At the HSE06@PBE level, a two-dimensional crystal of SnSeS shows a theoretical bandgap energy of 1.59 eV.
At the PBEsol level, BaPbHf₂O₆ [Amm2, no. 38] shows an average volume per atom of 14.2 A^3/atom.
Experiment gives NiAl (B2, Pm-3m) a formation enthalpy of -120 kJ/mol. According to PBE, NiAl [P4/nmm] (remark: doubtful: it includes the strain energy of another functional's geometry) has a ΔH_f of -0.41 eV atom⁻¹.
According to r²SCAN, Mo₃P [I-42m, no. 121] (-3.6% (001) biaxial strain, out-of-plane dimension fixed) has a density of states within about 0.4 eV of the Fermi energy of 0.604 states/eV per atom, an E(ε) − E(0) of 81.31 meV/atom and an average in-plane stress (tensile positive) of -27.02 GPa.
According to PBE, LuNbO4 [Cmmm] has a theoretical density of 7.123 g/cm³, an average nearest-neighbor distance of 2.023 Å, a lattice parameter a of 6.842 Å, a unit-cell edge length b of 7.051 Å, a unit cell dimension c of 3.207 Å and an average nearest-neighbor distance at the 6-coordinate Lu site of 2.197 Å.
Experiment gives Au (Fm-3m) a shear modulus of 28.5 GPa (polycrystal, hard drawn), a Young's modulus of 78 GPa (isotropic), a C11 of 192.9 GPa (fcc, single crystal, 298 K, adiabatic) and a C12 of 162.98 GPa (single crystal, 296.5 K). According to r²SCAN, Au [Fm-3m, no. 225] has a density of states within about 0.2 eV of the Fermi energy of 0.271 states/eV per atom, a ⟨v_F⟩ of 14.22 10⁵ m/s, a Hill-averaged shear modulus G_H of 18.85 GPa, a polycrystalline Young's modulus (Hill) of 54.35 GPa, an elastic modulus C11 of 171.0 GPa and an elastic modulus C12 of 148.6 GPa.
According to r²SCAN, Sr4VO6 [R-3c] has a largest local spin magnetic moment μ_spin of 0.950 μB.
According to PBEsol, Ba₃SrNb₂O₉ [P-3m1, no. 164] (uniaxial strain ∥ [0001]: -1%) has a mean lateral strain ε_lat of 0.253 %.
At the PET-MAD-S 1.6+D3(BJ) (machine-learned potential) level, ScAgBr₄ [P2/m, no. 10] (uniaxial strain ∥ [001]: -2.4%) shows an average volume per atom of 27.9 A^3/atom.
At the PBE level, Ag₃Cu₂NiSn₂ [Pmm2, no. 25] (remark: doubtful: it includes the strain energy of another functional's geometry) shows a ΔH_f of 0.07 eV atom⁻¹.
At the PBE+D4 level, cubic LaAlO₃ (-1% isotropic strain within the (111) plane) shows an E(ε) − E(0) of 3.433 meV/atom and an average in-plane stress (tensile positive) of -4.838 GPa.
At the PET-OMAD-S (machine-learned potential) level, Mg₂YCAs [P4mm, no. 99] shows a ΔH_f of -0.48 eV atom⁻¹.